Simulation summary

ScSr2SbO6, (010)-oriented film, about 11 Å thick, with Se for the outermost O; r2SCAN meta-GGA; theoretical min. direct gap: 0.959 eV